{"formula": "SrMg2NiF8", "sg": "P2/m", "xc": "GGA-PBEsol", "density [g/cm³]": 3.755, "mean distance to the nearest neighbour [Å]": 2.033, "lattice constant a [Å]": 4.877, "lattice constant b [Å]": 6.443, "lattice constant c [Å]": 4.884, "β of the conventional cell [°]": 91.46}
{"formula": "CoPtPd2", "sg": "No. 119", "xc": "r²SCAN", "density [g/cm³]": 13.62, "mean distance to the nearest neighbour [Å]": 2.718, "lattice constant a [Å]": 3.852, "lattice constant c [Å]": 7.672, "mean distance from the Pd site to its 12 nearest neighbours [Å]": 2.720}
{"formula": "Zr4Fe7Ge6", "sg": "No. 229", "case": "+1.5% (001) biaxial strain", "xc": "r²SCAN", "density [g/cm³]": 7.493, "mean distance to the nearest neighbour [Å]": 2.590, "shortest distance from Fe to its first shell of neighbours [Å]": 2.502, "longest distance from Fe to its first shell of neighbours [Å]": 2.553, "strain normal to the (001) plane [%]": -1.746}
{"formula": "ZrRuFeSn", "sg": "No. 129", "xc": "r²SCAN", "density [g/cm³]": 9.629, "mean distance to the nearest neighbour [Å]": 2.724}